Computed values

Q: What does r²SCAN on HSE06 geometries give for the point defect Zr$_{i}$ in monoclinic ZrO$_{2}$ (P2$_{1}$/c) (charge -1, spin 1/2, about C1 symmetry, nucleus: Zr with 7 O at 2.10 to 2.36 Å and 1 Zr at 2.63 Å, 5.11 Å from the atom with the most spin) (remark: not checked against measurements)?
A: The quadrupole coupling eQVzz/h of ⁹¹Zr is 40.2 MHz.